| Formula | Space group | System | Method | Result | experiment |
|---|---|---|---|---|---|
| P<sub>4</sub>NI | P3m1, trigonal | - | LDA | lowest optical phonon frequency at Γ (imaginary shown as negative) -188.4 1/cm | - |
| Hf3Ti2WN6 | Pm | - | WC | calculated bandgap energy 0.00 eV | - |
| ordered Ga<sub>0.75</sub>Al<sub>0.25</sub>N | Cm, monoclinic | -1% (001) biaxial strain | GFN1-xTB (tight binding) | elastic strain energy 1.417 meV per atom; average in-plane stress (σ<sub>xx</sub> + σ<sub>yy</sub>)/2 (tensile > 0) -1.784 GPa | - |
| CrNi<sub>3</sub> | R-3m, rhombohedral | -3.6% (0001) biaxial strain | PBE | relative change in the (0001) interplanar spacing 2.221 % | - |
| Ag2CuSn | Pmn21 | -1.5% biaxial strain in the (001) plane | PBEsol | calculated bandgap energy 0.00 eV | - |
| PbS | Cmcm, orthorhombic | - | LDA | calculated bandgap energy 0.94 eV | PbS (NaCl type, Fm-3m): band gap 0.42 eV (300 K, direct) |
| Na<sub>2</sub>NiTiO<sub>4</sub> | P2/m, monoclinic | +1.5% biaxial strain in (100), no Poisson relaxation | RPBE+U | largest atomic spin magnetic moment 1.798 μB | - |
| SrCrGe<sub>2</sub>O<sub>7</sub> | Cmcm, orthorhombic | - | PBE+U | volume per atom 14.4 Å³ per atom | - |